Compound, Space group, Case, Functional, Remark, Result
4H-SiC, "P63mc, hexagonal", "C_Si–As_Si complex, 4H polytype, charge +1, on the Si site with 4 C at 1.88 to 1.89 Å, atom: Si with 4 C at 1.86 to 1.95 Å, 3.1 Å from the defect", HSE06 ΔSCF on r2SCAN geometries, such values missed their lab check; the frozen core may make Si's shifts 10 to 20% too large, Si 2p BE shift referenced to the same crystallographic site in the pristine host 0.47 eV; Si 2p core-level binding energy shift relative to the average over Si sites in the perfect crystal 0.45 eV
O2 adsorbed on Rh(100), -, -, optB88-vdW//rev-vdW-DF2, the same calculation in rev-vdW-DF2 missed its lab check on binding energies, "ΔG_ads (harmonic approximation, 200 °C, 10 Pa) -0.76 eV; ΔG_ads (harmonic approximation, 300 °C, 10 Pa) -0.52 eV; ΔG_ads (harmonic approximation, 400 °C, 10 Pa) -0.28 eV"
detachment of the dmap ligand from AlH(dmap)* on Ni2Al3(10-11) (Al-terminated), -, dmap: 1-dimethylamino-2-propoxide, harmonic transition-state theory on optB88-vdW//rev-vdW-DF2, the same calculation in rev-vdW-DF2 missed its lab check on barriers; DFT didn't follow the whole path, log10 k_fwd (s⁻¹) at 200 °C 3.8; log10 k_fwd (s⁻¹) at 300 °C 5.4; log10 k_fwd (s⁻¹) at 400 °C 6.6; log10 of the backward rate constant in site⁻¹ s⁻¹ at 300 °C and unit coverages 3.5
HfSi2, "Cmcm, orthorhombic", "substrate-free layer, 0.97 nm thick, parallel to the (010) plane, slab of 6 atomic planes cleaved to leave Si 2.10 Å above the underlying Hf plane on each face, conduction along [001] at 300 K", PBEsol on rescaled r2SCAN geometries, not checked against measurements, conductance per unit width in the ballistic limit (Fermi energy shifted by -0.2 eV) 10.5 G₀/nm; conductance per unit width in the ballistic limit (Fermi energy shifted by -0.1 eV) 11.0 G₀/nm; conductance per unit width in the ballistic limit (Fermi energy shifted by +0.1 eV) 9.40 G₀/nm; conductance per unit width in the ballistic limit (Fermi energy shifted by +0.2 eV) 8.22 G₀/nm
vanadium segregated at the Mo(001)∥TiN(001) coincidence interface, -, "one impurity atom per 0.79 nm², near-coincidence match of 8:9 surface cells, in-plane rotation 45°, misfit accommodated by straining TiN -0.7% and -0.7%", r2SCAN meta-GGA, "not checked against measurements; an idealized interface, with no sites tried inside the TiN", "E_seg^FS, solute from a bulk substitutional site in Mo to the Mo fracture surface (negative = binding) -0.06 eV"
Ag-for-Al substitution at the (211) twin boundary in θ-CuAl2, -, "replacing Al at the most compressed boundary site, coverage of one solute atom per 0.74 nm²", r2SCAN meta-GGA, not checked against measurements, "solute segregation energy, referenced to a substitutional site in bulk CuAl2 (negative values favour segregation) -0.27 eV"
the gas-phase ligand exchange Ti(N(CH3)2)4 + SiH2I2 → Ti(N(CH3)2)3I + SiH2IN(CH3)2, -, -, PW6B95-D3(BJ)//ωB97X-D3(BJ), not checked against measurements, enthalpy change from reactants to products at 298 K -101.2 kJ mol⁻¹
"slab model of the monoclinic Hf0.5Zr0.5O2 (001) surface (P21/c, free-standing, 6 cation layers)", -, "layer-ordered Hf/Zr, (2×1) surface cell, no adsorbates, 2 Sm on Hf sites with 1 O vacancy per 53 Å² cell, dopants one cation layer below the surface on the face with the lower pre-doping vacuum level", r2SCAN on r2SCAN+rVV10 geometries, not checked against measurements, "Sm substitution energy, bixbyite-structure Sm2O3 consumed and monoclinic HfO2 produced 0.570 eV per Sm; doping-induced change in the work function difference between faces (initially higher vacuum-level face minus initially lower) 0.69 eV"